compound; symmetry; system; theory; result
Ti₃CSbN; P3̄m1, No. 164; -; r2SCAN; "absorption of a small sphere in water (400 to 700 nm) 20 μm²/μm³; absorption of a small sphere in water (700 to 1350 nm) 4.4 μm²/μm³"
mercury tin fluoride Hg₂SnF₈; C2/m, No. 12; Sn-119 Mossbauer data; r2SCAN; "isomer shift against CaSnO3 or SnO2 (Sn) -0.29 mm/s; quadrupole splitting (Sn) 0.27 mm/s; field gradient Vzz (Sn) -3.22 ×10²¹ V/m²; field gradient's asymmetry (Sn) 0.06"